1. Ca5Pd6In intermetallic (#71): r2SCAN formation energy -0.66 eV per atom
2. ordered Zr0.5Ti0.5RhSb (#6): r2SCAN formation energy -1.03 eV per atom